- amorphous In-Zn oxide (In:Zn = 1:2), In atom (neighbours O at 2.10, 2.10, 2.12, 2.23 and 2.24 Å; nearest metal Zn at 2.98 Å; 2.97 Å from the defect) at an O vacancy (charge +2; the missing O was bonded to 2 In and 2 Zn; nearest metals Zn at 2.2 Å, Zn at 2.7 Å, In at 2.8 Å, In at 3.0 Å and Zn at 3.1 Å): HSE06 ΔSCF on r2SCAN geometries (remark: not checked against measurements; a learned potential made the glass; without the cell's charged background, about 0.2 eV higher per unit of positive charge) In 3d core-level binding energy shift relative to the In average in the defect-free film 0.16 eV